First-principles data

| Compound | Space group | System | Method | Remark | Result |
|---|---|---|---|---|---|
| substrate-free TiO2 film (tetragonal rutile, P42/mnm) with (110) orientation and 6 layers of cations | - | 2×1 cell, bare, doped with 2 Gd for Ti and 1 O vacancy per 38 Å² cell, dopants in the second cation layer | r²SCAN on r²SCAN+rVV10 geometries | the same calculation in r2SCAN+rVV10 missed its lab check | dopant segregation energy relative to the middle of the slab (negative = favorable) -0.251 eV per Gd |
| hydroxylated monoclinic HfO2(-111), with 2.3 terminal OH and 2.3 bridging OH per nm² | - | band of the O-H stretch of hydrogen-bonded OH bonded to two Hf (one mode per cell) at the reacting site before the step O-H* + AlEt3 → O-AlEt2* + C2H6, 1.3 nm² cell | PBEsol | such values missed their lab check in r2SCAN+rVV10 | harmonic vibrational wavenumber ν̃ 2689 cm⁻¹ |
| polar orthorhombic Hf0.5Zr0.5O2 (Pca2₁) with N on 3.12% of anion sites, charge-compensated by vacancies on 1.56% of O sites | - | (111) film at +2% biaxial strain, one quasi-random Hf16Zr16O61N2 cell, single domain, axis 1 the long one and 3 along the polarization as counted from fluorite | PBEsol | not checked against measurements | piezoelectric modulus d33,f of a laterally clamped film along the surface normal -0.42 pm/V |
| bare InP(110) | - | surface In atom (bonded to 3 P, and to O of the adsorbate; 0.4 Å below the adsorbate-free surface's top heavy atom) beside intact adsorbed hexafluoroacetylacetone (enol), coverage 0.68 per nm² | PBEsol ΔSCF on r²SCAN+rVV10 geometries | its lab check passed, but had no case like this; its calibration, in a metal, may not carry over | In 3d5/2 binding energy (referenced to the vacuum level of the adsorbate-free surface, calibrated to one measured line) 448.93 eV |
| hydroxylated monoclinic ZrO2(001) surface (7.5 bridging OH/nm²) | - | C atom (in C6H16HfN2; bonded to 3 H and C; C-C 1.52 Å) of the adsorbed product of the step O-H* + O-Hf(NEtMe)3* → (O)2Hf(NEtMe)2* + HNEtMe (earlier: Hf(NEtMe)4 binds at O-H and loses NEtMe as HNEtMe), coverage 0.93 per nm² | r²SCAN ΔSCF on r²SCAN+rVV10 geometries | its lab check passed, but had no case like this; the product may have lower forms | C 1s binding energy (referenced to the vacuum level of the adsorbate-free surface, calibrated to one measured line) 290.11 eV |
| gas-phase dissociation Ti(OMe)4(OMe2) → Ti(OMe)4 + Me2O | - | - | B2GP-PLYP-D3(BJ)//ωB97X-D3(BJ) | not checked against measurements | 0 K bond dissociation energy 0.39 eV |
| amorphous In-Ga-O with In:Ga = 1:5 | - | O atom (bonded to 1 In and 2 Ga; 2.96 Å from the defect) at an O vacancy with two H 3.9 and 4.1 Å away (charge 0; as two H on metals; the missing O was bonded to 3 Ga; the metals nearest to the vacant site are Ga at 2.1 Å, Ga at 2.1 Å, Ga at 2.8 Å, Ga at 2.9 Å and Ga at 2.9 Å) | r2SCAN | such values missed their lab check; a learned potential made the glass; includes a lasting rearrangement of the glass | oxygen-17 quadrupolar coupling C_Q 4.17 MHz; asymmetry ηQ of the quadrupole coupling tensor 0.80 |
| cubic zirconium nitride | Fm-3m, No. 225 | in biaxial tension in (111), equal strains in the plane, free along its normal | RPBE | past the first instability in r2SCAN | mean in-plane true stress σ∥ (biaxial ε = 12%) 36.5 GPa; mean in-plane true stress σ∥ (biaxial ε = 14%) 39.6 GPa; mean in-plane true stress σ∥ (biaxial ε = 16%) 41.6 GPa; mean in-plane true stress σ∥ (biaxial ε = 18%) 42.2 GPa; mean in-plane true stress σ∥ (biaxial ε = 19%) 41.7 GPa; mean in-plane true stress σ∥ (biaxial ε = 20%) 38.0 GPa |
| Hf0.5Zr0.5O2:Er (Pca2₁, 6.25% cation-site substitution, 1.56% of O sites vacant for charge balance) | - | (111) film at 0% biaxial strain, one quasi-random Hf15Zr15Er2O63 cell, uniform polarization reversal through the tetragonal structure | r2SCAN | not checked against measurements | ferroelectric switching barrier 48.0 meV per formula unit; energy offset of the reversed-polarization state from the starting state, without dopant migration 14.5 meV per formula unit; ferroelectric polarization Ps along c, half of the total reversal 2P_s 47.4 μC/cm² |
| argutite (germanium dioxide) | - | Ga substitutional on Ge, charge 0, spin 1/2, about Cs symmetry, nucleus: O with 3 Ge at 1.87 to 1.93 Å, 2.6 Å from the atom with the most spin, mean of 2 alike | PBEsol on HSE06 geometries | - | ¹⁷O isotropic hyperfine coupling constant -1.28 MHz; ¹⁷O dipolar hyperfine coupling T (A∥ = a_iso + 2T) -5.51 MHz; oxygen-17 quadrupole coupling constant (QCC) 7.21 MHz; net spin within the atom's Voronoi cell 0.032 electrons |
| H_i close to the Si(001)–SiO2 boundary | - | 0.5 Å into the Si from interface 1, bonded to 1 O at charge +1, bonded to 1 Si at charge -1 | TASK | one site in one model; its depth differs with its charge; the same calculation in HSE06 missed its lab check | defect level (+1/0) above EV of silicon 0.32 eV; defect level (0/-1) above EV of silicon 0.68 eV |
| bare (111)-oriented Rh | - | band of the Rh-C stretch of CH3 bonded to Al and Rh (one mode per cell) at the reacting site before the step Cl* + AlMe2* → AlMe2Cl (earlier: AlMe2Cl monomer dissociates at its bond to Cl), 1.0 nm² cell | rev-vdW-DF2 | not checked against measurements | infrared band strength per cell for out-of-plane polarisation 0.8 km/mol |
| a-Ru36Si24N40 | - | melt-quenched | r²SCAN on PBEsol geometries | some light atoms bonded to each other; its elements have begun to separate, so it may depend on the cell's size; not fully relaxed; a learned potential made the glass | density of states at the Fermi energy N(EF) 0.40 states/(eV atom) |
| a 5-atom Re cluster on bare wurtzite ZnO(10-10) | - | unreacted with the surface | r²SCAN+rVV10 | this method missed its lab check; rests on an intact structure that is metastable against reacting with the surface; the flat form isn't level | heaped or upright form energy, taken relative to the flat-lying form -1.09 eV |
| amorphous In-Zn-O with In:Zn = 1:2 | - | O atom (bonded to 2 In and 2 Zn; 2.59 Å from the defect) at an O vacancy holding one H (charge +1; as H on metal; the missing O was bonded to 2 In and 2 Zn; nearest metals Zn at 1.9 Å, In at 2.1 Å, In at 2.2 Å, Zn at 2.7 Å and Zn at 3.4 Å) | r2SCAN | not checked against measurements; a learned potential made the glass; includes a lasting rearrangement of the glass; without the cell's charged background, about 0.2 eV higher per unit of positive charge; with the core hole its sign may differ | initial-state O 1s core-level shift (CLS) from the mean O binding energy in the defect-free film -0.18 eV; defect-induced initial-state shift in the O 1s binding energy of the same atom -0.22 eV |
| perovskite BaZrO3 with 4 Hf for Zr in 8 formula units | - | one quasi-random cell, stress-free, space group P42/mmc, pseudocubic axes a ≤ b ≤ c, single domain at 0 K and fixed strain | r²SCAN+rVV10 with PBEsol's Born charges and ε∞ | not checked against measurements | effective dielectric constant along the c axis over a ±1 MV/cm field range 41.5; field-induced polarization at 1 MV/cm along the c axis 3.59 μC/cm²; c-axis energy storage density (ESD) at 1 MV/cm 1.80 J/cm³ |